| compound | system | functional | remark | log10 k_des (s⁻¹) at 200 °C | log10 k_des (s⁻¹) at 300 °C | log10 k_des (s⁻¹) at 400 °C |
|---|---|---|---|---|---|---|
| CH2CHI on the (111) surface of platinum | - | detailed balance with unit sticking on r²SCAN+rVV10//rev-vdW-DF2 | the same calculation in rev-vdW-DF2 missed its lab check on binding energies | -9.6 | -4.8 | -1.5 |
| cyclic CH2CH2CH2CH2CH2 adsorbed on the Mo(110) surface | - | detailed balance with unit sticking on optB88-vdW//rev-vdW-DF2 | the same calculation in rev-vdW-DF2 missed its lab check on binding energies | 9.3 | 10.4 | 11.2 |
| MoOBr2 adsorbed on Si-terminated Mo3Si(110) | - | detailed balance with unit sticking on optB88-vdW//rev-vdW-DF2 | the same calculation in rev-vdW-DF2 missed its lab check on binding energies | -23.8 | -16.4 | -11.2 |
| Al(CH3CH(CH2)CH3)F2 adsorbed on Al-terminated RuAl(100) | - | detailed balance with unit sticking on RPBE//rev-vdW-DF2 | the same calculation in rev-vdW-DF2 missed its lab check on binding energies | 1.9 | 4.7 | 6.7 |
| SiF3CH3(ads) on Si-terminated MoSi2(112), tetragonal phase | - | detailed balance with unit sticking on r²SCAN+rVV10//rev-vdW-DF2 | the same calculation in rev-vdW-DF2 missed its lab check on binding energies | 12.4 | 12.8 | 13.1 |
| N2H4 adsorbed on N-terminated ε-TaN(10-11) | - | detailed balance with unit sticking on optB88-vdW//rev-vdW-DF2 | the same calculation in rev-vdW-DF2 missed its lab check on binding energies | -3.6 | 0.0 | 2.5 |
| AlCp adsorbed on Al-terminated γ-TiAl(110) | - | detailed balance with unit sticking on optB88-vdW//rev-vdW-DF2 | the same calculation in rev-vdW-DF2 missed its lab check on binding energies | -3.8 | -0.4 | 1.9 |
| cyclic C(CH2CH3)CH2CH2CHCHCH adsorbed on the Ru(10-15) surface | - | detailed balance with unit sticking on r²SCAN+rVV10//rev-vdW-DF2 | the same calculation in rev-vdW-DF2 missed its lab check on binding energies | -20.0 | -13.3 | -8.6 |
| W(C6H6)2 on the (110) surface of tungsten | - | detailed balance with unit sticking on rev-vdW-DF2 | this method missed its lab check on binding energies | -4.7 | -1.1 | 1.4 |
| Co(acac)2 adsorbed on Co/Si-terminated CoSi2(110) | acac: acetylacetonate | detailed balance with unit sticking on r²SCAN+rVV10//rev-vdW-DF2 | the same calculation in rev-vdW-DF2 missed its lab check on binding energies; may be bound too weakly, as this method favours another spin | -13.3 | -7.3 | -3.2 |
| Al(CH3)2F adsorbed on Rh(111) | - | detailed balance with unit sticking on RPBE//rev-vdW-DF2 | the same calculation in rev-vdW-DF2 missed its lab check on binding energies; some starts fell apart, so it may be short-lived | 10.6 | 11.8 | 12.6 |
| SiI3CH3(ads) on Si-terminated WSi2(112), tetragonal phase | - | detailed balance with unit sticking on r²SCAN+rVV10//rev-vdW-DF2 | the same calculation in rev-vdW-DF2 missed its lab check on binding energies | 9.5 | 10.8 | 11.6 |
| SiO on Al/Sc-terminated Al3Sc(111) | - | detailed balance with unit sticking on rev-vdW-DF2 | this method missed its lab check on binding energies | -11.0 | -6.3 | -3.0 |
| Al(CH3)2Cp adsorbed on Al/Ni-terminated NiAl(110) | - | detailed balance with unit sticking on optB88-vdW//rev-vdW-DF2 | the same calculation in rev-vdW-DF2 missed its lab check on binding energies | 7.6 | 9.6 | 11.0 |
| TiF4 adsorbed on Si-terminated C49-TiSi2(021) (axes a < c < b) | - | detailed balance with unit sticking on rev-vdW-DF2 | this method missed its lab check on binding energies | 12.7 | 13.0 | 13.2 |
| CoI2 on Co/Si-terminated CoSi(100) | - | detailed balance with unit sticking on optB88-vdW//rev-vdW-DF2 | the same calculation in rev-vdW-DF2 missed its lab check on binding energies | -27.5 | -19.6 | -14.0 |